Mo(110) (clean surface), N atom (bonded to 2 C and Ta, and to Mo of the surface; one of 2 alike) of intact adsorbed Ta(NtBu)(NEt2)3, coverage 0.65 per nm²; PBEsol ΔSCF on r²SCAN+rVV10 geometries (remark: not checked against measurements); core-level N 1s binding-energy shift (relative to N bonded to 2 C and Ta in gaseous Ta(NtBu)(NEt2)3, after adding the adsorbate-free surface's work function) 0.16 eV
the reaction Cu(P(CH3)3)(Cp)* → Cu(Cp)* + P(CH3)3* on Al-terminated θ-CuAl2(001) precovered with 21.9 Cu per nm², 1.83 nm² cell; harmonic transition-state theory on optB88-vdW//rev-vdW-DF2 (remark: the same calculation in rev-vdW-DF2 missed its lab check on clean surfaces' barriers; an adsorbate's ring lies on the surface, and has nearly left its metal; it may split as it lands; the layer has a lower arrangement that the search missed; the layer is metastable; may be too fast, as any rise to the separated fragments isn't counted); lg(k_fwd/s⁻¹) at 200 °C 10.1; lg(k_fwd/s⁻¹) at 300 °C 10.5; lg(k_fwd/s⁻¹) at 400 °C 10.7
a parallel bilayer of boron phosphide sliding from Ab Bc to Ab Ca stacking, sites lettered from the bottom, anions in capitals; r²SCAN+rVV10 (remark: this method missed its lab check); Frenkel–Kontorova soliton width for a shear wall 5.73 nm
amorphous oxide of In and Ga in the atomic ratio 1:1, O atom (bonded to 1 In and 2 Ga; 2.13 Å from the defect) at interstitial H (charge -1; as a hydroxyl; nearest metals Ga at 2.6 Å, In at 2.7 Å, In at 2.9 Å, In at 2.9 Å and Ga at 2.9 Å); LAK on r²SCAN geometries (remark: such values missed their lab check; a learned potential made the glass; metals trap two of the electrons, and in HSE06 such forms are almost never as stable as charge +1); electric quadrupole coupling constant C_Q of the O-17 nucleus 3.48 MHz
amorphous InGaZnO_x (In/Ga/Zn molar ratio 2/3/1), Zn atom (bonded to 4 O; 2.94 Å from the defect) at an O vacancy (charge 0; the missing O was bonded to 1 In and 2 Ga; nearest metals Ga at 1.6 Å, In at 1.7 Å, Ga at 2.2 Å, Zn at 2.9 Å and In at 3.1 Å); r2SCAN (remark: not checked against measurements; a learned potential made the glass; with the core hole its sign may differ); initial-state Zn 1s binding energy relative to the average for zinc in the defect-free film 0.42 eV; initial-state Zn 1s core-level binding energy shift relative to the same atom in the defect-free structure 0.12 eV
the reaction cyclo[C(CH2)CHCCHCH]* → cyclo[C(CH2)CCCHCH]* + H* on Al-terminated D023-ZrAl3(110); optB88-vdW//rev-vdW-DF2 (remark: the same calculation in rev-vdW-DF2 missed its lab check); forward barrier Ea,fwd, referenced to the adsorbed reactant 0.82 eV
acac adsorbed on Al/Cu-terminated η2-CuAl(001) (axes b < c < a), acac: acetylacetonate; rev-vdW-DF2; Bader charge on the adsorbate (net) -1.06 e; ΔWF on adsorption, 1.23 nm² per adsorbate -0.72 eV; highest adsorbate normal-mode frequency (harmonic approximation) 3109 cm⁻¹
Co(0001) (clean surface), Cl atom (in Cl3Si; bonded to Si) of the adsorbed product of the step SiCl4 → SiCl3* + Cl*, coverage 1.19 per nm²; RPBE ΔSCF on r²SCAN+rVV10 geometries (remark: its lab check passed, but had no case like this; the product may have lower forms); EB(Cl 2p3/2) (EF = 0, calibrated to one experimental line) 198.91 eV
Zn impurity at the Σ5 (310)[001] symmetric tilt grain boundary in face-centered cubic Ir, substituting for Ir 2.9 Å from the boundary plane, one solute atom per 0.94 nm²; r2SCAN (remark: this method missed its lab check); solute binding energy relative to a substitutional site in bulk Ir, negative if bound 0.01 eV
(1̄11)-oriented monoclinic HfO₂ after surface hydroxylation (2.3 × 10¹⁴ terminal and 2.3 × 10¹⁴ bridging OH groups/cm²), surface Hf atom (bonded to 6 O, and to O of the adsorbate; 1.5 Å below the adsorbate-free surface's top heavy atom; one of 2 alike) beside intact adsorbed Ti(OiPr)4, coverage 0.57 per nm²; r²SCAN ΔSCF on r²SCAN+rVV10 geometries (remark: its lab check passed, but had no case like this; its calibration, in a metal, may not carry over; less sure for a transition metal in a compound); Hf 4f7/2 binding energy (referenced to the vacuum level of the adsorbate-free surface, calibrated to one measured line) 21.30 eV
polar orthorhombic (Pca21) HfO2 with Y on 6.25% of the cation sites and compensating vacancies on 1.56% of the O sites, (001) film at -2% biaxial strain, one quasi-random Hf30Y2O63 cell, uniform polarization reversal with oxygen crossing the cation planes, through Pbcm; HSE06 on r²SCAN+rVV10 geometries; computed E_gap (at the transition state) 4.59 eV
reaction Ru(cyclo[CH2CHCHCHCHCH])(cymene)* → Ru(cymene)* + cyclo[CH2CHCHCHCHCH]* on Ru(10-11), cymene: p-cymene; harmonic transition-state theory on RPBE//rev-vdW-DF2 (remark: an adsorbate's ring lies on the surface, and has nearly left its metal; only an estimate, as no saddle converged); lg(k_fwd/s⁻¹) at 200 °C 12.9; lg(k_fwd/s⁻¹) at 300 °C 12.9; lg(k_fwd/s⁻¹) at 400 °C 12.9
amorphous oxide of Ga and Zn in the atomic ratio 1:2, O atom (bonded to 1 Ga and 2 Zn; 1.97 Å from the defect) at interstitial H (charge -1; as a hydroxyl; nearest metals Zn at 2.4 Å, Zn at 2.4 Å, Ga at 2.5 Å, Zn at 2.9 Å and Zn at 3.1 Å); r2SCAN (remark: such values missed their lab check; a learned potential made the glass; metals trap two of the electrons, and in HSE06 such forms are almost never as stable as charge +1; includes a lasting rearrangement of the glass); electric quadrupole coupling constant C_Q of the O-17 nucleus 3.83 MHz; EFG asymmetry parameter η 0.63
Ta-site Ga in amorphous Ta₅₀Si₂₀N₃₀, mean over sites; RPBE on r²SCAN geometries (remark: not checked against measurements; a learned potential made the glass; some hops end in hardly any well; only 2 sites gave a value; sites were chosen for an easy hop of the host's atom); vacancy-mediated migration barrier into an adjacent Ta vacancy 0.72 eV; ΔQ relative to Ta self-diffusion (ΔEm − Eb, vacancy mechanism, Eb > 0 for attraction) -1.29 eV
HfZrO4 [Pc], La on Zr's site next to interstitial H, polar orthorhombic phase, Hf and Zr in alternate (001) planes, charge 0; r2SCAN; atoms-in-molecules (AIM) charge of one hafnium atom 3.8 Å from the defect's center 2.64 e; atoms-in-molecules (AIM) charge of one zirconium atom 4.0 Å from the defect's center 2.66 e; atoms-in-molecules (AIM) charge of one oxygen atom 4.7 Å from the defect's center -1.34 e; atoms-in-molecules (AIM) charge of one oxygen atom 4.9 Å from the defect's center -1.34 e
HF-mediated aqueous Si-O bond scission in Si(C₂H₅)(CH₃)₂-OSiH₃, modelling a silylated oxide or a low-k film, 3 further explicit waters, etchant at 1 mol/L, direct path with no adduct; ωB97M-V/C-PCM//B3LYP-D4 (remark: this method missed its lab check); Gibbs free energy of the reactant complex relative to the separated reactants at 25 °C 31.3 kJ/mol; transition-state free energy at 25 °C for silicon–fluorine bond formation, silicon–oxygen bond cleavage and 4 hydrogen transfers, referenced to infinitely separated reactants 119.5 kJ/mol; G_rel of the product complex (25 °C, reference: infinitely separated reactants) 24.7 kJ/mol